{"formula": "low-k organosilicate glass (SiCOH) with a 2:3 CH3:Si ratio (Si27C18O45H54 supercell)", "case": "reaction Si-O + HCl → Si-Cl + H-O of one molecule with one Si-O bond, at one 1.64 Å bond picked for a low product, with the attacked Si bonded to 3 O and 1 C, and the leaving O to 2 Si at an angle of 140° to the bond, with the molecule beside it, before it reacts", "xc": "r2SCAN+rVV10", "remark": "the glass is a bond-switching model", "partial charge of the attacked silicon from Bader analysis [e]": 3.16, "AIM charge on the departing oxygen atom [e]": -1.65, "Bader charge of the molecule-derived Cl [e]": -0.35, "atoms-in-molecules (AIM) net charge of the transferred hydrogen [e]": 0.34}
{"formula": "hydrogenated amorphous SiCN with 39 atomic percent hydrogen (simulated as Si36N22C28H54)", "case": "reaction Si-C + HBr → Si-Br + H-C of one molecule with one Si-C bond, at one 1.87 Å bond picked for a low product, with the attacked Si bonded to 1 H, 1 N and 2 C, and the leaving C to 4 Si at angles of 104°, 108° and 129° to the bond, before the molecule comes", "xc": "r2SCAN+rVV10", "remark": "the glass is a bond-switching model", "partial charge of the attacked silicon from Bader analysis [e]": 2.83, "AIM charge on the departing carbon atom [e]": -2.82}